First-principles data

With r2SCAN, we obtain for the (10-12) surface of SrAlIO6 [P312] (remark: may be polar) a surface energy of 1.23 J/m2.
Calculations on a (10-12)-oriented surface of Al3Ti10Sb3 [#189] with r2SCAN yield a work function of 4.17 eV.
Calculations on Zn4RbP3 [#123] with LAK yield a net magnetic moment of 0.00 μB/atom.
Calculations on Zr2ON2 [#12] with r2SCAN yield a volume of 12.2 Å³/atom.
Calculations on Co2Lu2Cl [#194] with PBEsol yield a volume of 19.0 Å³/atom.
Calculations on Sn3BaS4 [#6] with the RPA on formation and cohesion (on r2SCAN's orbitals) yield a cohesive energy by the RPA of 3.82 eV per atom.
Calculations on Li2SbS3 [#2] with r2SCAN yield a formation energy of -0.87 eV/atom.
Calculations on a (0001)-oriented surface of TiCoO3 [#148] with r2SCAN yield a surface energy of 0.95 J/m2.
With r2SCAN, we obtain for Sr2MgMoO6 [Fm-3m] (no spin) a formation energy of -2.91 eV/atom.
Calculations on Mn5C2 [#15] with PBEsol+DMFT at 600 K with a fixed double counting, paramagnetic yield a paramagnet's gap by DMFT of 0.0 eV, a largest instantaneous local moment along one axis by DMFT of 2.82 μB and a lasting local moment by DMFT of 2.14 μB.
With r2SCAN, we obtain for C6H5N3 [#11] a shear modulus of 3 GPa and a Young's modulus of 7 GPa.
Calculations on BeLiP [#129] with HSE06 yield a calculated band gap of 1.76 eV.
With the RPA on formation and cohesion (on r2SCAN's orbitals), we obtain for FeCoGa [P-3m1] a cohesive energy by the RPA of 3.88 eV per atom.
With r2SCAN, we obtain for IrFe5 [#189] a volume of 12.7 Å³/atom.
With r2SCAN+U, we obtain for a (100)-oriented surface of Cr3Fe3Li4Sb2O16 [#8] a surface energy of 0.99 J/m2.
Calculations on AlGaSb2 [#122] with r2SCAN+rVV10 yield a density of 4.90 g/cm³, an energy above competing phases of 3 meV/atom and a cohesive energy of 3.31 eV/atom.